With r²SCAN, we obtain for Cd2ZnSeTe2 (space group I-4m2, no. 119) (same cell size and shape as Hg2ZnSeTe2) a mean distance to the nearest neighbour of 2.678 Å and a mean distance from the Cd site to its 4 nearest neighbours of 2.753 Å.
Calculations on In4B2As3Sb3 (space group P3m1) (on the lattice of Ga4B2As3Sb3) with r²SCAN yield a mean distance to the nearest neighbour of 2.348 Å and a mean distance from the In site to its 4 nearest neighbours of 2.568 Å.
With r²SCAN, we obtain for Ga4N3P (space group Cm, no. 8) (same cell size and shape as Al4N3P) a mean distance to the nearest neighbour of 1.973 Å and a mean distance from the Ga site to its first shell of neighbours of 1.968 Å.
With r²SCAN, we obtain for SrAu2MgSn (space group I-4m2, no. 119) (same cell size and shape as SrAu2ZnSn) a mean distance to the nearest neighbour of 2.855 Å and a mean distance from the Mg site to its 4 nearest neighbours of 2.727 Å.
Calculations on V4C2SSe (space group P-6m2) (on the lattice of Ti4C2SSe) with r²SCAN yield a mean distance to the nearest neighbour of 2.239 Å and a mean distance from the V site to its 3 nearest neighbours of 2.105 Å.
With r²SCAN, we obtain for Mn2P (space group P4/nmm) (on the lattice of Mn2As) a mean distance to the nearest neighbour of 2.561 Å and a mean distance from the P site to its 9 nearest neighbours of 2.638 Å.
With r²SCAN, we obtain for Zr2VC3 (space group P-3m1) (on the lattice of Ta2VC3) a mean distance to the nearest neighbour of 2.163 Å and a mean distance from the Zr site to its 6 nearest neighbours of 2.235 Å.
With GGA-PBEsol, we obtain for silver selenate (space group Fddd, no. 70) (same cell size and shape as Ag2SO4) a mean distance to the nearest neighbour of 1.823 Å and a mean distance from the Se site to its 4 nearest neighbours of 1.663 Å.
Calculations on InSiTe3 (space group P-31m, no. 162) (+2.4% biaxial strain parallel to (0001), zero out-of-plane strain) with HSE06+D3 yield a mean distance to the nearest neighbour of 2.581 Å, a shortest distance from Te to its first shell of neighbours of 2.521 Å and a longest distance from Te to its first shell of neighbours of 2.521 Å.
Calculations on Rh3Al (space group Pm-3m, no. 221) (same cell size and shape as Rh3Ga) with GGA-PBEsol yield a mean distance to the nearest neighbour of 2.680 Å and a mean distance from the Al site to its 12 nearest neighbours of 2.680 Å.
Calculations on GaGeP (space group P3m1, no. 156) (shear strain of +3% between the [0001] and [11-20] directions) with HSE yield a mean distance to the nearest neighbour of 2.368 Å, a shortest distance from Ge to its first shell of neighbours of 2.351 Å and a longest distance from Ge to its first shell of neighbours of 2.473 Å.
With r²SCAN, we obtain for Ta4Cr3 (space group P6/mmm) (+3.6% uniaxial strain along [0001], other dimensions held) a mean distance to the nearest neighbour of 2.616 Å, a shortest distance from Cr to its first shell of neighbours of 2.433 Å and a longest distance from Cr to its first shell of neighbours of 2.433 Å.
Calculations on BaBiO2I (space group I4mm, no. 107) (shear strain of +6.75% between the [100] and [001] directions) with r²SCAN yield a mean distance to the nearest neighbour of 2.579 Å, a shortest distance from Bi to its first shell of neighbours of 2.228 Å and a longest distance from Bi to its first shell of neighbours of 2.303 Å.
Calculations on La2InSn (space group P4/mmm, no. 123) (same cell size and shape as La2InGa) with r²SCAN yield a mean distance to the nearest neighbour of 3.342 Å and a mean distance from the Sn site to its 8 nearest neighbours of 3.336 Å.
With HSE, we obtain for IrN2 (space group P21/c) (+2.4% biaxial strain in the (010) plane, other dimensions held) a mean distance to the nearest neighbour of 1.631 Å, a shortest distance from N to its first shell of neighbours of 1.426 Å and a longest distance from N to its first shell of neighbours of 1.426 Å.
With r2SCAN+rVV10, we obtain for Pb2SnCl6 (space group R-3m, no. 166) (same cell size and shape as Pb2SnBr6) a mean distance to the nearest neighbour of 2.905 Å and a mean distance from the Cl site to its 3 nearest neighbours of 2.905 Å.